First-principles data

According to r2SCAN+rVV10, tBuNH2 adsorbed on bare W(110) (coverage 0.88 per nm², intact) has a shortest bond from adsorbate N to surface W of 2.30 Å, a largest C-N bond length change upon adsorption of 0.033 Å and a largest C-H bond length change upon adsorption of 0.012 Å.